With mBEEF, we obtain for LiZrIrSn (F-43m) a hole mass (harmonic mean over directions) of 0.640 m_e.